PET-OMat-S (machine-learned potential) predicts that a Sb_Te center (next to 4 Hg) in CdHg4Se2Te3 [F222] (1 in every 9 substituted) has an energy of substitution of 0.8 eV.
DFT-HSE06 gives a Cd_In center (site 1 of 2) in In2Ga3Al3P8 [Pm] (1 in every 4 substituted) an energy of substitution of 1.4 eV.
DFT-r2SCAN predicts that a Sb_In center in Ni3In [P63/mmc] (1 in every 6 substituted) has an energy of substitution of -0.3 eV.
optB88-vdW predicts that a Hg_Au center in Pd3AuBi6Sb2 [R-3] (1 in every 4 substituted) (remark: doubtful: it includes the strain energy of another functional's geometry) has an energy of substitution of 0.7 eV.